At the r²SCAN+rVV10 level, Ac3SnSe2 [No. 15] shows a bulk modulus B of 58 GPa. According to r²SCAN+rVV10, a B2 HfRu(100) slab [No. 221] has a vacuum work function of 3.3 eV. At the DFT (PBEsol) level, Ti5Sn4 [No. 193] shows a net magnetization of 0.0 Bohr magnetons per atom. At the r2SCAN meta-GGA level, the (013) surface of MnPd2 [Pnma] shows a surface energy of 1.6 J/m^2. According to r²SCAN+rVV10, the (110) surface of Heusler Co2FeGe [Fm-3m] has a vacuum work function of 4.8 eV. According to r2SCAN meta-GGA, PdSnS [P213] has a lowest energy change on exchanging the positions of two dissimilar atoms of 3.01 eV. At the r2SCAN meta-GGA level, CsNb12S16 [P-3] (no spin) shows a formation energy per atom of -1.4 eV per atom. At the r2SCAN meta-GGA level, YCu2Ga2 [I4/mmm] shows a net magnetization of 0.0 Bohr magnetons per atom. At the r2SCAN meta-GGA level, a La3InTe6(100) slab [No. 58] shows a surface energy of 0.5 J/m^2. At the HSE06 hybrid DFT level, TlBi3O4Cl2 [Amm2] shows a calculated lowest direct bandgap of 2.78 eV. At the r2SCAN meta-GGA level, a dilute Co impurity in Zr6CN [No. 163] shows a solution energy of Co of -0.03 eV, a ΔH_sol(Co) at saturation of 0.63 eV and a volume change per Co solute atom of 6.2 Å³. At the r²SCAN+rVV10 level, Cd3Te2Se [No. 44] shows a V/N of 32 Å^3/atom. According to r2SCAN meta-GGA, interstitial N in Nb3Ge2 [P4/mbm] has a N binding energy (one added atom) of 0.43 eV, a volume change on inserting one N atom of 6.1 Å³ and a change in total magnetization of the cell upon insertion of one N atom of 0.00 μB. At the r2SCAN meta-GGA level, a Na15Ge4(110) slab [No. 220] (remark: on the first side of (110), N next to Na, H to Ge and Na) shows a NH3 dissociation barrier relative to the adsorbed molecule at the r2SCAN level of 0.78 eV, a DFT-r2SCAN reaction barrier for NH3 dissociation starting from the free molecule and clean surface of 0.17 eV and a TS energy for NH3 bond scission calculated with the r2SCAN meta-GGA of 0.172 eV. At the HSE06 hybrid DFT level, Mg2In2Te5 [No. 5] shows a calculated bandgap energy of 2.0 eV. At the a hydrogen-like model (on r²SCAN+rVV10's band mass) level, the point defect Sc_i in Tl2HfO3 [No. 11] (remark: a hydrogen-like estimate) shows a donor level below the CBM (HSE06) of 0.01 eV and a deepest defect transition level measured from the nearer of the VBM and CBM (HSE06) of 0.09 eV.